Simulation summary

| Formula | Symmetry | Theory | Electron band mass [mₑ] |
|---|---|---|---|
| Ac2MgTiS6 | C2/m | r2SCAN | 1.20 |
| CoHfF6 | #166 | r²SCAN+U | 22.00 |
| K2TcBr2F4 | #12 | r2SCAN | 25.00 |
| C24H20O4PRe | I-4 | r²SCAN+rVV10 | 7.40 |